First-principles data

PBEsol run on Cd3SSe2 (P-3m1), Ga substituting for Cd (next to 6 Se), 1 in 12 finished: density of states N(E) averaged over approximately E_F ± 0.4 eV = 0.110 states/eV per atom
r²SCAN run on Si7C (P-43m), neutral silicon antisite on the carbon site, calculated in a cell of 32 atoms finished: density of states N(E) averaged over approximately E_F ± 0.4 eV = 0.030 states/eV per atom
PBEsol run on SnSiGe2 (P3m1), As substituting for Ge (next to 1 Ge and 3 Sn), 1 in 18 finished: density of states N(E) averaged over approximately E_F ± 0.4 eV = 0.161 states/eV per atom
PBE run on HfTaC2 (Cm), nitrogen atom occupying a carbon lattice site (site 1 of 6), doped with 16.7% nitrogen finished: density of states N(E) averaged over approximately E_F ± 0.4 eV = 0.276 states/eV per atom
PBEsol run on WMo2C3 (P-6m2), neutral nitrogen interstitial, calculated in a cell of 24 atoms finished: density of states N(E) averaged over approximately E_F ± 0.4 eV = 0.187 states/eV per atom
vdW-DF2 run on Hf5ZrN6 (P2/m) finished: density of states N(E) averaged over approximately E_F ± 0.4 eV = 0.294 states/eV per atom
SCAN run on PtPdSi2 (P2_1/m), neutral silicon monovacancy (site 1 of 2), calculated in a cell of 32 atoms finished: density of states N(E) averaged over approximately E_F ± 0.4 eV = 0.222 states/eV per atom
revTPSS run on TiTaNbC3 (I4mm), neutral tantalum monovacancy, calculated in a cell of 30 atoms finished: density of states N(E) averaged over approximately E_F ± 0.4 eV = 0.265 states/eV per atom
r²SCAN run on CoNiSi4 (C2/m) finished: density of states N(E) averaged over approximately E_F ± 0.4 eV = 0.166 states/eV per atom
RPBE run on Sn3Ge5 (Amm2), neutral germanium monovacancy (site 3 of 4), calculated in a cell of 32 atoms finished: density of states N(E) averaged over approximately E_F ± 0.4 eV = 0.263 states/eV per atom
PBE run on MoSiC2 (P6_3mc) finished: density of states N(E) averaged over approximately E_F ± 0.4 eV = 0.448 states/eV per atom
optB88-vdW run on antifluorite diiridium phosphide, tellurium atom occupying a phosphorus lattice site, sublattice concentration 1/8 finished: density of states N(E) averaged over approximately E_F ± 0.4 eV = 0.298 states/eV per atom
PBEsol run on PbSnPCl (R3m), selenium atom occupying a phosphorus lattice site, sublattice concentration 1/7 finished: density of states N(E) averaged over approximately E_F ± 0.4 eV = 0.147 states/eV per atom
PBE run on Pt2AgZn (P4/mmm), magnesium atom occupying a silver lattice site, sublattice concentration 1/8 finished: density of states N(E) averaged over approximately E_F ± 0.4 eV = 0.344 states/eV per atom
PBEsol run on WMoP2As2 (Cm) finished: density of states N(E) averaged over approximately E_F ± 0.4 eV = 0.223 states/eV per atom
PBEsol run on Pd3B (Pnma), carbon atom occupying a boron lattice site, doped with 12.5% carbon finished: density of states N(E) averaged over approximately E_F ± 0.4 eV = 0.407 states/eV per atom
PBE run on ZrTi3Si4 (Pm) finished: density of states N(E) averaged over approximately E_F ± 0.4 eV = 0.409 states/eV per atom
LDA run on hexagonal copper(II) sulphide, neutral sulfur monovacancy (4-fold site), calculated in a cell of 36 atoms finished: density of states N(E) averaged over approximately E_F ± 0.4 eV = 0.394 states/eV per atom
PBE run on In3Na5O4 (Pmm2), lead atom occupying an indium lattice site (3-fold site), doped with 16.7% lead finished: density of states N(E) averaged over approximately E_F ± 0.4 eV = 0.110 states/eV per atom
PBE run on HfZrTiN3 (P3m1) finished: density of states N(E) averaged over approximately E_F ± 0.4 eV = 0.348 states/eV per atom
AM05 run on Ta2NbVSe16 (I422) finished: density of states N(E) averaged over approximately E_F ± 0.4 eV = 0.269 states/eV per atom, spin polarisation near the Fermi level = 10.45 %, largest atomic spin magnetic moment = 0.477 μB
PBEsol run on CoNi2Si6 (Fmmm) finished: density of states N(E) averaged over approximately E_F ± 0.4 eV = 0.164 states/eV per atom
LDA run on LiMg3 (Fm-3m) finished: density of states N(E) averaged over approximately E_F ± 0.4 eV = 0.319 states/eV per atom, polycrystalline shear modulus in the Voigt-Reuss-Hill approximation = 19.40 GPa, VRH Young's modulus = 48.97 GPa, ΔE_mix vs. Im-3m Li and Im-3m Mg = -62.34 meV per atom, Poisson's ratio (Voigt–Reuss–Hill average) = 0.263
TPSS run on SnGe5Si2 (R3m), neutral germanium monovacancy (site 2 of 5), calculated in a cell of 32 atoms finished: density of states N(E) averaged over approximately E_F ± 0.4 eV = 0.180 states/eV per atom